Calculated properties

CrCoB (Pnma, #62) by r²SCAN → largest spin moment within a sphere 1.94 μB, best other order less best altermagnet -12 meV per magnetic atom
Zr2VAu (P4/mmm, #123) by r²SCAN → largest spin moment within a sphere 1.98 μB
LaMnSb2 (P4/nmm) by r2SCAN+rVV10 → largest spin moment within a sphere 4.15 μB
Co3CuGa4 (P4/mmm) by r²SCAN → largest spin moment within a sphere 0.81 μB